HSE06@PBE predicts that tetragonal AlB2P2As in No. 119 has a calculated smallest valence-to-conduction band gap at the same k-point of 1.419 eV.